Calculated properties

low-density amorphous InGaZnO$_{4}$ (5.53 g/cm³), In atom (bonded to 4 O; to 5 O without the defect; 2.89 Å from the defect) at interstitial H (charge -1; as a hydroxyl; nearest metals Zn at 2.4 Å, Zn at 2.4 Å, Ga at 2.5 Å, In at 2.9 Å and Ga at 2.9 Å) | r2SCAN (remark: not checked against measurements; a learned potential made the glass; metals trap two of the electrons, and in HSE06 such forms are almost never as stable as charge +1; includes a lasting rearrangement of the glass; without the cell's charged background, about 0.2 eV higher per unit of positive charge; with the core hole its sign may differ) | initial-state In 1s core-level binding energy shift relative to the In average in the defect-free film 0.57 eV | initial-state contribution to the In 1s binding energy shift, referenced to the same atom with no defect present 0.71 eV